First-principles data

1. alpha-Al<sub>2</sub>O<sub>3</sub> [R-3c], Al-site Y adjacent to Al-site Ca, lowest-energy configuration for each charge state: DD-r2SCAN (remark: not checked against measurements) lowest principal value of the elastic dipole tensor for q = -1, E<sub>F</sub> = E<sub>VBM</sub> (positive = expansive) 22.3 eV, intermediate principal value of the elastic dipole tensor (positive = expansive) for charge state -1, Fermi level at the VBM 52.2 eV, P<sub>1</sub> in the -1 charge state for E<sub>F</sub> = E<sub>v</sub> (elastic dipole principal values ordered P<sub>1</sub> ≥ P<sub>2</sub> ≥ P<sub>3</sub>, positive for dilatation of the crystal) 55.1 eV
2. monoclinic HfO2 [P21/c], Sn on Hf's site next to interstitial Cu, in its lowest form at each charge: HSE06 (remark: not checked against measurements) lowest principal value of the elastic dipole tensor for q = -1, E<sub>F</sub> = E<sub>VBM</sub> (positive = expansive) 20.2 eV, intermediate principal value of the elastic dipole tensor (positive = expansive) for charge state -1, Fermi level at the VBM 27.1 eV, P<sub>1</sub> in the -1 charge state for E<sub>F</sub> = E<sub>v</sub> (elastic dipole principal values ordered P<sub>1</sub> ≥ P<sub>2</sub> ≥ P<sub>3</sub>, positive for dilatation of the crystal) 28.2 eV
3. monoclinic ZrO2 [P21/c], Ga on Zr's site next to a vacancy of O, in its lowest form at each charge: HSE06 (remark: not checked against measurements) lowest principal value of the elastic dipole tensor for q = +1, E<sub>F</sub> = E<sub>VBM</sub> (positive = expansive) -11.3 eV, intermediate principal value of the elastic dipole tensor (positive = expansive) for charge state +1, Fermi level at the VBM -6.0 eV, P<sub>1</sub> in the +1 charge state for E<sub>F</sub> = E<sub>v</sub> (elastic dipole principal values ordered P<sub>1</sub> ≥ P<sub>2</sub> ≥ P<sub>3</sub>, positive for dilatation of the crystal) 1.3 eV
4. wurtzite AlN [P63mc], Mg on Al's site next to Mg on Al's site, in its lowest form at each charge: HSE06 (remark: not checked against measurements) lowest principal value of the elastic dipole tensor for q = -1, E<sub>F</sub> = E<sub>VBM</sub> (positive = expansive) 2.2 eV, intermediate principal value of the elastic dipole tensor (positive = expansive) for charge state -1, Fermi level at the VBM 19.7 eV, P<sub>1</sub> in the -1 charge state for E<sub>F</sub> = E<sub>v</sub> (elastic dipole principal values ordered P<sub>1</sub> ≥ P<sub>2</sub> ≥ P<sub>3</sub>, positive for dilatation of the crystal) 20.1 eV
5. 4H-CSi, Si-site Ga adjacent to C-site Cl, lowest-energy configuration for each charge state: r²SCAN (remark: not checked against measurements) lowest principal value of the elastic dipole tensor for q = +2, E<sub>F</sub> = E<sub>VBM</sub> (positive = expansive) 13.4 eV, intermediate principal value of the elastic dipole tensor (positive = expansive) for charge state +2, Fermi level at the VBM 20.9 eV, P<sub>1</sub> in the +2 charge state for E<sub>F</sub> = E<sub>v</sub> (elastic dipole principal values ordered P<sub>1</sub> ≥ P<sub>2</sub> ≥ P<sub>3</sub>, positive for dilatation of the crystal) 24.0 eV